We ran MS0 on GaAlPSb in Pmm2 and found that its hole mass (harmonic mean over directions) is 0.186 m_e. When trigonal Ga$_{3}$As$_{2}$Sb in No. 156 is calculated with SCAN+rVV10, the volume is 24.6 Å³/atom.